Calculated properties

formula	space group	case	theory	remark	result
Al vacancy near the interface of pseudomorphic Al0.5Ga0.5N on GaN(0001)	-	Ga-polar (0001) GaN/Al0.5Ga0.5N interface 1, 4.1 Å into the Al0.5Ga0.5N, site with 4 N bonds	r2SCAN	one site in one model; one charge is only metastable; the defect moves or rebonds away from this site; not converged with the cell's size; the same calculation in HSE06 missed its lab check	defect transition level (+4/+3) above E_V of GaN -0.44 eV
gaseous AlCl2(NCO)	-	name: dichloro(isocyanato)aluminium	binary-encounter-Bethe (BEB) theory on G0W0 levels//ωB97X-D3(BJ)	this method missed its lab check	peak electron-impact TICS 13.3 Å²
the aqueous oxidation of the Ge-Si bond of GeH2(OH)-SiH3 (a cluster model of SiGe) by ClO⁻	-	3 further explicit waters, etchant at 1 mol/L, an alternative to the lowest path found, multistep oxidation	PBE0-D3(BJ)/SMD//B3LYP-D4	this method missed its lab check; only the oxidant's O transfer was searched, and its Cl transfer may be much faster; ωB97M-V's barriers for Ge and SiGe are far above those from measured etch rates	Gibbs free energy barrier at 25 °C (largest rise from the reactants or any preceding minimum) 40.5 kJ mol⁻¹
gas-phase formation of Hf(CH3)3F and Al(CH3)2F from Hf(CH3)2F2 and Al(CH3)3 via ligand exchange	-	-	CCSD(T)//ωB97X-D3(BJ)	not checked against measurements	ΔH_r(T = 298 K) 31.7 kJ mol⁻¹
extra Sr atom in porous organosilicate glass (SiCOH) with two methyl groups to three Si	-	averaged over cells with only the lowest-energy site of each counted	DD-PBE0 on r²SCAN geometries	not checked against measurements; the glass is a bond-switching model	(2+/0) level relative to the valence band maximum 6.70 eV
Ge4Se3S	P-1, #2	O interstitial, atomically ordered alloy, growth limit most favourable to defect formation, oxygen chemical potential of -2.85 eV measured from the element	r²SCAN+rVV10 with HSE06 band edges	a lower state may be missing; not checked against measurements	energy of formation for net charge 0 with the electron chemical potential at the VBM 1.36 eV; energy of formation for net charge -1 with the electron chemical potential at the VBM 2.61 eV; energy of formation for net charge -2 with the electron chemical potential at the VBM 3.24 eV; defect formation energy at mid-gap 1.36 eV
carbon (C)	Fd-3m, #227	substitutional Re, spin-polarized, total moment 1 μB at charge state 0 and 0 μB at charge state -1	HISS	this method missed its lab check	(0/1−) level relative to the valence band maximum 3.73 eV; (0/1−) level's depth below the conduction band minimum 2.29 eV
aqueous cleavage of the Si-O bond of Si-OH at a corner of the cage Si4O6, whose other corners bear H (a cluster model of SiO2) by OH⁻	-	3 additional explicit water molecules, 1 M etchant, associative mechanism, second alternative to the lowest pathway found	LC-ωPBE-D3(BJ)/SMD//B3LYP-D4	this method missed its lab check	Gibbs free energy barrier at 25 °C (largest rise from the reactants or any preceding minimum) 66.2 kJ mol⁻¹
gas-phase protolysis Sc(MeCp)3 + N2H4 → Sc(NH2NH)(MeCp)2 + MeCpH	-	MeCpH: 1-methylcyclopentadiene	r²SCAN-D4//ωB97X-D3(BJ)	the same calculation in ωB97M-V missed its lab check on transition metals' reaction enthalpies	ΔH_r(T = 298 K) -28.9 kJ mol⁻¹
adsorbed AlH(CH3)2 on Al-terminated Al3Ta(110) carrying 7.2 pre-adsorbed Br per nm²	-	simulation cell of 1.4 nm² in the surface plane	rev-vdW-DF2	this method missed its lab check on clean surfaces; the surface itself rearranges; the layer rearranges into a lower form than its reference; may include a further rebuilding of the surface; it binds differently on the clean surface	ΔΔE_ads vs. clean surface (positive = weaker binding) 0.61 eV
4H-SiC	P63mc	As on Si's site next to interstitial F, 4H polytype, charge 0, on the Si site with 4 C at 1.88 to 1.89 Å, atom: F with 3 Si at 1.87 to 1.90 Å and 6 C at 2.26 to 2.31 Å, part of the defect	PBEsol ΔSCF on r²SCAN geometries	such values missed their lab check, which had only other elements	F 1s binding energy minus that of fluorine substituting for carbon in charge state +1 -2.19 eV
hydroxylated monoclinic HfO2(-111), with 2.3 terminal OH and 2.3 bridging OH per nm²	-	reaction O-H* + O-SiCl3* → (O)2SiCl2* + HCl (later ligand exchange; following O-H* + SiCl4 → O-SiCl3* + HCl; the grafted Si is bonded to two O of the surface), 1.31 nm² cell	r²SCAN+rVV10	not checked against measurements	reaction energy to the separated products, at the best site found 0.72 eV
the reaction RuF5* → RuF4* + F* on Al-terminated RuAl(100) precovered with 14.9 Al per nm²	-	1.07 nm² cell	harmonic transition-state theory on RPBE//rev-vdW-DF2	the surface itself rearranges; the layer is metastable; may be too fast, as any rise to the separated fragments isn't counted; further bonds break past the saddle	log10 of the reactive sticking coefficient at 300 °C 0.0
amorphous phase of GeSe	-	reaction Ge-Se + H2 → Ge-H + H-Se of one molecule with one Ge-Se bond, at one 2.48 Å bond picked for a low transition state, with the attacked Ge bonded to 2 Se and 2 Ge, and the leaving Se to 2 Ge at an angle of 86° to the bond, in the product	r²SCAN+rVV10	a learned potential made the glass; other bonds change too	Bader atomic charge Q of the attacked germanium centre 0.48 e; atoms-in-molecules (AIM) net charge of the leaving selenium -0.17 e; Bader charge on the attacking H atom of the molecule -0.29 e; AIM charge on the hydrogen atom being transferred -0.04 e
Si-O bond-breaking step in wet etching of Al silicate by aqueous HF (cluster model Si(OH)3-OAl(OH)2(H2O))	-	associative pathway, 3 additional explicit waters, etchant concentration 1 mol/L	PBE0-D3(BJ)/SMD//B3LYP-D4	this method missed its lab check; the change with temperature is unreliable; the metal has fewer neighbors than in many solids, so may react far more easily than its film; the metal may hold too few waters; forms with a further bridge, which can be much lower, were left out	log10 of the pseudo-first-order Eyring rate constant per bond in s⁻¹ at 80 °C and 1 mol/L etchant 4.4
formation of IrH(CH2CHCH2)(CH3)(CO)2 from Ir(CH2CHCH2)(CO)2 and CH4 by gas-phase oxidative addition	-	-	transition-state theory with Eckart tunneling on ωB97M-V//ωB97X-D3(BJ)	this method missed its lab check on rates; may be far slower at low pressure	base-10 logarithm of the high-pressure-limit probability of reaction per collision at 100 °C -21.9; base-10 logarithm of the high-pressure-limit probability of reaction per collision at 200 °C -18.1; base-10 logarithm of the high-pressure-limit probability of reaction per collision at 300 °C -15.6; base-10 logarithm of the high-pressure-limit probability of reaction per collision at 400 °C -13.8
bare Ru(0001)	-	band of the C-H stretch of CH bonded to two C and Ru (4 modes per cell) at the reacting site before the step C5H5* → C5H4* + H* (earlier: Cp is adsorbed alone), 1.0 nm² cell	rev-vdW-DF2	-	mean internuclear distance r of the bonds taking part in the stretch 1.093 Å
alpha-cristobalite SiO2 (101) surface carrying 4.9 × 10¹⁴ single silanols/cm²	-	band of the bend of OH bonded to Si (mixed with the Si-O stretch of OH bonded to Si; 3 modes per cell) at the reacting site after the step Al-O-H* + HfCl4 → Al-O-HfCl3* + HCl (earlier: AlMe3 monomer binds at O-H and loses Me as CH4, then H2O replaces the grafted group's Me with OH, releasing CH4 (twice)), lateral cell size 1.6 nm²	rev-vdW-DF2	such values missed their lab check in r2SCAN+rVV10; the product may have lower forms	intensity-weighted band center in the harmonic approximation 869 cm⁻¹
alpha-aluminum(III) oxide	R-3c, #167	complex formed by Zn on the Al site and C on the Al site, charge +1, spin 1/2, about C1 symmetry, nucleus: C with 3 O at 1.28 to 1.30 Å, part of the defect, 2.83 Å from the atom with the most spin	HSE06	-	isotropic ¹³C hyperfine coupling constant -0.10 MHz; b(¹³C) (where A∥ = a + 2b) 0.79 MHz; integrated spin magnetization in the atom's Voronoi volume 0.000 electrons
the aqueous cleavage of the Zr-O bond of Zr(OH)F2-OZr(OH)3 (a cluster model of ZrO2) by H3PO4	-	3 further explicit waters, etchant at 1 mol/L, an alternative to the lowest path found, a path on which the metal first binds the new group	ωB97M-V/SMD//B3LYP-D4	this method missed its lab check; the metal has fewer neighbors than in many solids, so may react far more easily than its film; the metal may hold too few waters; ωB97M-V's barriers on metals are below measured ones; forms with a further bridge, which can be much lower, were left out	Gibbs free energy barrier at 25 °C (largest rise from the reactants or any preceding minimum) 59.1 kJ mol⁻¹
pristine (010) facet of β-phase Ga2O3	-	Hf atom (bonded to 4 Cl, and to 2 O of the surface) of intact adsorbed HfCl4, surface concentration Γ = 0.73 nm⁻²	r²SCAN+rVV10	the surface is metastable, as it has a lower form; at best metastable, as a reacted form is lower; a bond of the surface opens	shortest Hf–Cl bond length 2.31 Å; longest Hf-Cl bond distance 2.68 Å; shortest Hf(adsorbate)–O(surface) bond length 2.06 Å; d_max(Hf–O) to the surface 2.10 Å; vertical distance above the highest heavy atom of the adsorbate-free surface 1.7 Å
Ir(111), with a quarter layer of O in fcc hollows (2×2)	-	band of the symmetric C-H stretch of CH2 bonded to C and Ir (one mode per cell) at the reacting site after the step Pt(MeCp)Me3 → C9H15Pt* + H* (Pt(MeCp)Me3 dissociates at a C-H bond of the ring's methyl), lateral cell size 1.0 nm²	rev-vdW-DF2	the product may have lower forms	mean internuclear distance r of the bonds taking part in the stretch 1.100 Å
LiRh3	Imm2, #44	-	RPBE + Boltzmann transport	the same calculation in r2SCAN missed its lab check	phonon-limited electrical resistivity along a at 373 K 11.3 μΩ-cm; b-axis phonon-limited resistivity at 373 K 27.5 μΩ-cm; c-axis phonon-limited resistivity at 373 K 17.9 μΩ-cm; direction-averaged phonon-limited resistivity at 373 K 16.6 μΩ-cm
(100) surface of Si0.5Ge0.5 in the 2×1 reconstruction with one Cl at each end of every dimer	-	etch step (*Ge)2(*SiCl)GeCl + Cl(g) → (*Ge)(*SiCl)GeCl2 + *Ge• (Cl• breaking the Ge-Ge back bond), at a site with one Ge that starts bonded to Cl at 2.16, Ge at 2.44, Ge at 2.45 and Si at 2.47 Å, whose 2.44 Å bond breaks, 1.22 nm² cell	r²SCAN+rVV10	its k-points omit Γ, so the gap may be too wide; one random arrangement of the alloy	calculated gap between the highest occupied and lowest unoccupied levels of the thin slab before reaction, including surface states 1.48 eV; calculated HOMO–LUMO gap of the thin slab with the reaction products adsorbed, including surface states 0.49 eV